Computed values

MgCr2O4 (Cmc21, No. 36), [001] axis strained uniaxially by +1% by DFT (LDA) (remark: doubtful) -> electron effective mass m* 3.16 m_e
In2S3 (I41/amd, No. 141) by DFT (LDA) -> electron effective mass m* 0.15 m_e
Ga2AlB3N6 (R3, No. 146), 3 GPa by r²SCAN+rVV10 -> electron effective mass m* 0.44 m_e
cubic perovskite BaTiO3, [001] axis strained uniaxially by -2% by DFT (LDA) (remark: doubtful: the differences between the cells may be largely numerical noise or rounding) -> electron effective mass m* 0.54 m_e [experiment: unstrained BaTiO3 (P4mm): electron mass 6.5 m_e]